With HSE, we obtain for Ba1 Ge2 Rh1 Sn1 [I4mm] a lowest optical phonon at the zone centre (negative if imaginary) of 84.26 cm⁻¹.
With r²SCANh, we obtain for ordered MgS₀.₅Te₀.₅ [R3m] a theoretical smallest direct gap of 2.566 eV.